| Formula | Space group | Case | Functional | Remark | Average outward displacement of the defect's nearest neighbors [Å] | Greatest distance moved by any host atom [Å] |
|---|---|---|---|---|---|---|
| GaInCo<sub>2</sub>Ir<sub>2</sub>Hf<sub>2</sub> | P-4m2 | neutral antisite Co on the Ga sublattice, 32-atom host supercell | DFT (PBEsol) | - | -0.009 | 0.028 |
| Mg3Hg2ZnTe6 | P3m1 | neutral Zn-on-Mg antisite (site 1 of 3), 36-atom cell | r2SCAN meta-GGA | - | -0.111 | 0.131 |
| Ti<sub>8</sub>C<sub>3</sub>N<sub>4</sub> | C2/m | neutral N vacancy (site 2 of 3), 30-atom host supercell | r2SCAN meta-GGA | - | 0.075 | 0.087 |
| Zn<sub>6</sub>Zr<sub>2</sub>Ca | P6/mmm | neutral Zr vacancy, 27-atom host supercell | r2SCAN meta-GGA | doubtful: the cell's symmetry or starting geometry may have kept it from a lower structure | 0.004 | 0.045 |